First-principles data

Formula; Space group; Theory; Remark; Result; experiment
PdCu3 on AlGaN2(0001); -; r2SCAN with HSE06 band edges; this method failed its lab check; "electron injection barrier 2.03 eV; hole injection barrier 2.15 eV"; -
MgO; Fm-3m; dielectric-dependent hybrid r2SCAN; -; computed band gap Eg 8.80 eV; band gap = 7.8 eV (magnesia)
a-SiO2 with a Mg3Ni metal gate; -; r2SCAN with HSE06 band edges; "a learned potential made the glass; doubtful"; hole injection barrier 5.768 eV; -
hexagonal tungsten diselenide (0001) covered by body-centered cubic lithium(111); -; r2SCAN+rVV10; this method failed a lab check: work of separation; interfacial work of separation 0.60 J/m²; -